DFT results

1. HfPdSi(001) surface (space group Pnma), film 7.5 angstroms in thickness: PBEsol work function 4.0 eV
2. Sc$_3$GaAl$_2$P$_6$ (space group C222): HSE06 mean electron mass 0.58 m_e
3. Na2H4AlO4Cl (space group P4/nmm), neutral Na-on-Al antisite, 48-atom cell: PBEsol+D3(BJ) net spin moment of the cell 2 μB, largest spin moment on one atom 0.333 μB
4. VRuCoNi (space group Pmmm): MACE-MPA-0 (machine-learned potential) shear modulus (Hill average) 127.2 GPa, Young's modulus (Hill average) 325.9 GPa, Poisson's ratio (Hill average) 0.281
5. HgAt$_2$ (space group P4$_2$/nmc), substitutional Cu on the Hg site, 1-in-8 replacement: rVV10 substitution energy 0.6 eV
6. Heusler NbNi2Ga (space group Fm-3m), (110) surface, 8.4 Å film: r2SCAN work function 4.4 eV
7. Cr$_2$MoVO$_6$ (space group R3), substitutional Bi on the Cr site (site 2 of 2), 1-in-8 replacement: r2SCAN (remark: doubtful: it includes the strain energy of another functional's geometry) substitution energy 4.4 eV
8. thallium cobalt trichloride(10-10) surface (space group P6$_3$/mmc), film 5.9 angstroms in thickness: PBEsol+SOC work function 5.2 eV
9. zirconium tritelluride (space group P2$_1$/m), substitutional S on the Te site (site 1 of 3), 1-in-24 replacement: PET-MAD-S 1.6 (machine-learned potential) (remark: doubtful: it includes the strain energy of another functional's geometry) substitution energy -0.6 eV
10. monoclinic Ba$_2$BiTaO$_6$, substitutional Lu on the Ba site, 1-in-6 replacement: r2SCAN substitution energy 0.6 eV
11. MgLa$_2$Sn$_8$ (space group P4/mmm): r2SCAN lattice constant a 4.730 Å, lattice constant c 13.63 Å
12. Ca$_6$AuSb$_2$ (space group P-62m): r2SCAN energy of formation -0.9 eV/atom
13. Zr2VAuN (space group P4/mmm): PBEsol elastic constant C33 393.4 GPa, elastic constant C44 73.06 GPa, Poisson's ratio (Hill average) 0.313
14. Pd$_3$Se$_4$ (space group C2/m): SG4 density of states within about 0.4 eV of the Fermi level 0.510 states/eV per atom
15. Tl$_2$HgSe$_2$(010) surface (space group Pbam), film 5.7 angstroms in thickness: rev-vdW-DF2 ionization energy 4.8 eV
16. barium zincate(010) surface (space group Pna2$_1$), film 11.0 angstroms in thickness: HSE12 ionization energy 4.8 eV